Calculated properties

Compound	Space group	Functional	Result	experiment
ScCuGa<sub>4</sub>	No. 139	GGA-PBEsol	density ρ 6.94 g/cm3; energy relative to competing phases 21 meV atom⁻¹; DOS at E<sub>F</sub> 0.30 per eV per atom	-
C<sub>2</sub>H<sub>4</sub>B<sub>7</sub>N<sub>7</sub>	No. 6	r²SCAN+rVV10	density ρ 1.97 g/cm3; energy relative to competing phases 12 meV atom⁻¹; cohesive energy 6.16 eV atom⁻¹	-
PbSe4	P1	r²SCAN+rVV10	density ρ 6.08 g/cm3; energy relative to competing phases 42 meV atom⁻¹; cohesive energy 3.01 eV atom⁻¹	-
Cu<sub>2</sub>In<sub>5</sub>O<sub>4</sub>Cl<sub>4</sub>	No. 59	r²SCAN	density ρ 5.04 g/cm3; energy relative to competing phases 58 meV atom⁻¹; cohesive energy 3.68 eV atom⁻¹; DOS at E<sub>F</sub> 0.10 per eV per atom	-
NaPb<sub>2</sub>LaSnSe<sub>5</sub>	No. 160	r²SCAN	density ρ 6.18 g/cm3; energy relative to competing phases 27 meV atom⁻¹; cohesive energy 3.80 eV atom⁻¹	-
ilmenite-type CuVO3	R-3	r²SCAN+U	density ρ 5.35 g/cm3; energy relative to competing phases 15 meV atom⁻¹	-
CaBi<sub>2</sub>	No. 63	r²SCAN+rVV10	density ρ 8.29 g/cm3; energy relative to competing phases -14 meV atom⁻¹; cohesive energy 3.07 eV atom⁻¹; DOS at E<sub>F</sub> 0.29 per eV per atom	-
α-GeSe	Pnma	r²SCAN	density ρ 5.08 g/cm3; energy relative to competing phases 36 meV atom⁻¹; cohesive energy 3.41 eV atom⁻¹	density = 5.6 g/cm³ (orthorhombic, 298 K), cohesive energy = 642 kJ/mol (heats of formation)
Al3Ge2Sb2	R3	r²SCAN	density ρ 4.16 g/cm3; energy relative to competing phases 98 meV atom⁻¹; cohesive energy 3.43 eV atom⁻¹; DOS at E<sub>F</sub> 0.36 per eV per atom	-
Hf<sub>3</sub>As<sub>2</sub>Se<sub>9</sub>	No. 157	r²SCAN+D4	density ρ 6.02 g/cm3; energy relative to competing phases 16 meV atom⁻¹	-
MoP	P-6m2	r²SCAN	density ρ 7.31 g/cm3; energy relative to competing phases -114 meV atom⁻¹; cohesive energy 5.21 eV atom⁻¹; DOS at E<sub>F</sub> 0.37 per eV per atom	density = 7.34 g/cm³ (hexagonal, 298 K)
Ag<sub>4</sub>Cd<sub>4</sub>Ga<sub>3</sub>AlTe<sub>6</sub>Se<sub>6</sub>	No. 1	r²SCAN	density ρ 5.63 g/cm3; energy relative to competing phases 35 meV atom⁻¹; cohesive energy 2.88 eV atom⁻¹	-
CaV2O4	I41/a	r²SCAN+U	density ρ 4.18 g/cm3; energy relative to competing phases 71 meV atom⁻¹	-
La<sub>2</sub>AsTe	No. 123	r²SCAN+rVV10	density ρ 6.31 g/cm3; energy relative to competing phases 76 meV atom⁻¹; cohesive energy 5.32 eV atom⁻¹; DOS at E<sub>F</sub> 0.38 per eV per atom	-
CsCdP	No. 64	r²SCAN+rVV10	density ρ 4.53 g/cm3; energy relative to competing phases 48 meV atom⁻¹; cohesive energy 2.33 eV atom⁻¹	-
Ba<sub>2</sub>AsF<sub>7</sub>	No. 14	r²SCAN+rVV10	density ρ 4.86 g/cm3; cohesive energy 4.82 eV atom⁻¹	-
zinc-blende ZnSe	F-43m	r²SCAN+rVV10	density ρ 5.34 g/cm3; energy relative to competing phases -494 meV atom⁻¹; cohesive energy 3.02 eV atom⁻¹	density = 5.264 g/cm³ (cubic, single crystal, 300 K), cohesive energy = 124.5 kcal/mol
LiVO3	P21/c	r²SCAN	density ρ 2.99 g/cm3; energy relative to competing phases -5 meV atom⁻¹; cohesive energy 5.48 eV atom⁻¹	LiVO3 (monoclinic, C2/c): density = 3.0005 g/cm³
rock-salt MgSe	Fm-3m	r²SCAN+rVV10	density ρ 4.23 g/cm3; energy relative to competing phases -720 meV atom⁻¹; cohesive energy 3.73 eV atom⁻¹	density = 4.21 g/cm³ (rock salt); MgSe (phase not stated): cohesive energy = 662 kJ/mol (heats of formation)
lithium orthotantalate	No. 13	r²SCAN	density ρ 5.92 g/cm3; energy relative to competing phases -23 meV atom⁻¹; cohesive energy 5.71 eV atom⁻¹	-
IrPtSb<sub>3</sub>	No. 148	r²SCAN	density ρ 11.05 g/cm3; energy relative to competing phases 121 meV atom⁻¹; cohesive energy 4.42 eV atom⁻¹; DOS at E<sub>F</sub> 0.34 per eV per atom	-
Li<sub>3</sub>NiIr<sub>5</sub>Zn	No. 1	r²SCAN	density ρ 13.91 g/cm3; energy relative to competing phases 40 meV atom⁻¹; cohesive energy 4.85 eV atom⁻¹; DOS at E<sub>F</sub> 0.52 per eV per atom	-
β-lithium aluminide	-	r²SCAN	density ρ 1.77 g/cm3; energy relative to competing phases -16 meV atom⁻¹; cohesive energy 2.78 eV atom⁻¹; DOS at E<sub>F</sub> 0.16 per eV per atom	density = 1.725 g/cm³ (δ, cubic)
CsRu<sub>2</sub>P<sub>2</sub>	No. 139	r²SCAN	density ρ 5.74 g/cm3; energy relative to competing phases -94 meV atom⁻¹; cohesive energy 4.75 eV atom⁻¹; DOS at E<sub>F</sub> 0.45 per eV per atom	-